According to PBEsol, RhNiCo2W2 [C2] has a density of states within about 0.2 eV of the Fermi level of 1.057 states/eV per atom.